[r2SCAN meta-GGA] TaVW₃ (Cmcm, orthorhombic): shear modulus = 92.0 GPa, Young's modulus = 248 GPa, Poisson ratio = 0.35, density = 16.6 g/cm³, hydrostatic bulk modulus = 269 GPa, universal anisotropy index = 0.31
[r2SCAN meta-GGA] double perovskite Ba₂CdReO₆: mean electron effective mass = 2.40 electron masses